DFT results

In2GaSe2S, sheet, +1.5% uniaxial strain along a shortest lattice vector; HSE06@PBE; ionization energy 6.47 eV
ordered W<sub>0.5</sub>Mo<sub>0.5</sub>Se<sub>2</sub>, 2D form, uniaxial strain of +2.25% parallel to the shortest primitive vector; DFT-HSE06; ionization energy 5.65 eV
Bi2Te3, sheet; PBE+D4; ionization energy 5.38 eV
WMoS<sub>2</sub>Te<sub>2</sub>, 2D form, in-plane strain: +2%, biaxial; DFT-PBE (remark: doubtful); ionization energy 5.08 eV
ordered W<sub>0.5</sub>Mo<sub>0.5</sub>S<sub>2</sub>, 2D form, in-plane strain: -0.5%, biaxial; DFT-r2SCAN; ionization energy 6.00 eV
WS2, sheet, +0.8% uniaxial strain in its plane, at right angles to a shortest lattice vector; HSE06@PBE; ionization energy 5.91 eV
GeSb2Se4, sheet; DFT-PBEsol (remark: doubtful); ionization energy 4.82 eV
Bi<sub>2</sub>Sb<sub>2</sub>STe<sub>5</sub>, 2D form; PBEsol+D3(BJ) (remark: doubtful); ionization energy 5.24 eV
indium monosulfide (InS), 2D form, in-plane strain: +0.5%, biaxial; DFT (LDA); ionization energy 5.92 eV
ordered W<sub>0.5</sub>Mo<sub>0.5</sub>O<sub>3</sub>, 2D form; DFT-HSE06 (remark: doubtful); ionization energy 9.46 eV
stannous oxide (SnO), 2D form; DFT-HSE06; ionization energy 6.08 eV
HfTe2I2, sheet; HSE06@PBE; ionization energy 5.63 eV